The reaction Ru(EtCp)(NC4H4) → C11H12NRu* + H* (by C-H scission, on the surface's metal atoms; Ru(EtCp)(NC4H4) = (ethylcyclopentadienyl)(pyrrolyl)ruthenium) at a full inhibitor layer of butanethiol (bound by BuSH → C4H9S* + ½ H2; 5.6 per nm²), less one molecule per cell, on bare TiN(100) (1.78 nm² cell) was studied in r2SCAN+rVV10 (remark: not checked against measurements; from a constrained structure, not a true saddle; the reference layer relaxed to a lower form), where its transition-state energy (relative to the separated reactants) equals 4.04 eV, its activation barrier (from the adsorbed state) equals 4.60 eV and its shift of the transition-state energy by the inhibitor (inhibited less uninhibited surface, each at its best site) equals 4.57 eV.

Within optB88-vdW//r2SCAN+rVV10, the reaction TiBr4 → TiBr3* + Br* at a full inhibitor layer of aniline (bound by aniline → C6H6N* + ½ H2; 5.4 per nm²) on bare Cu(111) (1.48 nm² cell) (remark: not checked against measurements; a surface atom is drawn up, over an unknown barrier; includes a rearrangement of the surface; the inhibitors move aside, over an unknown barrier) is found to have a reaction energy (from the separated reactants to the adsorbed products) of -0.01 eV.

The reaction Ru(EtCp)2 → C14H17Ru* + H* (by C-H scission, with the H going to the surface's O; Ru(EtCp)2 = bis(ethylcyclopentadienyl)ruthenium) at a full inhibitor layer of (dimethylamino)trimethylsilane (bound by SiMe3(NMe2) → SiC3H9* + C2H6N*; 1.1 per nm²) on Ru(0001)-(2×2)-O (0.25 ML, hcp sites) (lateral cell area 1.76 nm², under 10 Pa of gas) was studied in transition-state theory on rev-vdW-DF2//r2SCAN+rVV10 (remark: not checked against measurements; from a constrained structure, not a true saddle; the inhibitors move aside, over an unknown barrier; the product can fall back, so it assumes a further step that takes 1 s; with estimated vibrations), where its log10 of the net rate per site in s⁻¹, ignoring competing reactions (150 °C) equals -25.0, its log10 of the net rate per site in s⁻¹, ignoring competing reactions (250 °C) equals -23.0 and its log10 of the net rate per site in s⁻¹, ignoring competing reactions (350 °C) equals -21.5.

The reaction Hf(MeCp)2Me2 → C14H19Hf* + H* (by C-H scission; Hf(MeCp)2Me2 = dimethylbis(methylcyclopentadienyl)hafnium) at a full inhibitor layer of (dimethylamino)trimethylsilane (bound by SiMe3(NMe2) → SiC5H14N* + ½ H2; 2.0 per nm²), less one molecule per cell, on clean (110) surface of tungsten (supercell area of 1.48 nm²) was studied in r2SCAN+rVV10 (remark: other bonds change too), where its Bader charge of the reacting C atom at the transition state equals -0.46 e and its Bader charge of the reacting H atom at the transition state equals -0.14 e.

Within r2SCAN+rVV10, the reaction [C6H5O3P]H* + HfCl4 → [C6H5O3P]HfCl3* + HCl at a full inhibitor layer of phenylphosphonic acid (bound by PhPO3H2 + OH* → PC6H5O3* + H* + H2O; 3.3 per nm²), less one molecule per cell, on amorphous HfO2 film surface with an areal OH density of 6.7/nm² (supercell area of 1.19 nm²) (remark: not checked against measurements; one patch of a glass that a learned potential made) is found to have a transition-state energy (relative to the separated reactants) of -0.89 eV, an activation barrier (from the adsorbed state) of 0.66 eV, a reaction energy (from the separated reactants to the adsorbed products) of -1.13 eV and a reaction energy (from the separated reactants to the separated products) of -0.78 eV.

The reaction O-H* + Y(MeCp)3 → O-Y(MeCp)2* + MeCpH (Y(MeCp)3 = tris(methylcyclopentadienyl)yttrium) on amorphous SiO2 with 4.1 OH per nm² (1.45 nm² cell, gas at 10 Pa) was studied in transition-state theory on HSE06-D3(BJ)//r2SCAN+rVV10 (remark: r2SCAN+rVV10 missed its lab check on sticking probabilities; one patch of a glass that a learned potential made; the slab has a lower form), where its Arrhenius activation energy of the reaction from the adsorbed state (250 °C) equals 0.44 eV, its log10 of the rate constant of the reaction from the adsorbed state in s⁻¹ (250 °C) equals 8.6, its log10 of the reverse rate constant in s⁻¹ (250 °C) equals 4.4 and its log10 of the reaction probability per collision (250 °C) equals 0.0.

MoO2Cl2 adsorbed on a full inhibitor layer of butylsilane (bound by SiH3(nBu) + H* → SiC4H11* + H2; 2.7 per nm²), less one molecule per cell, on amorphous Al2O3 film surface with an areal OH density of 7.2/nm² (lateral cell area 1.11 nm², under 10 Pa of gas) was studied in transition-state theory on ωB97M-V//r2SCAN+rVV10 (remark: not checked against measurements; one patch of a glass that a learned potential made; the slab has a lower form; with estimated vibrations), where its log10 of the equilibrium fractional coverage by the intact molecule, ignoring reactions (400 °C) equals -8.5.

The reaction HfCp(NMe2)3 → Hf(NMe2)3* + C5H5* (HfCp(NMe2)3 = (cyclopentadienyl)tris(dimethylamido)hafnium) on (110)-oriented Mo with a (2×1) superstructure of O in threefold hollows (one O per two surface Mo atoms) (supercell area of 1.12 nm²) was studied in rev-vdW-DF2//r2SCAN+rVV10 (remark: not checked against measurements), where its reaction energy (from the separated reactants to the adsorbed products, with the surface annealed) equals -1.93 eV.